{"compound": "orthorhombic Ag2MgSiSe4", "space_group": "Pmn21, #31", "method": "DFT (PBEsol)", "formation energy [eV per atom]": -0.48}